Computed values

At the GGA-PBEsol level, monoclinic In₃SbSe₃Te₃ (Cm, #8) shows an average of the 6 shortest interatomic distances from the In site of 2.942 Å.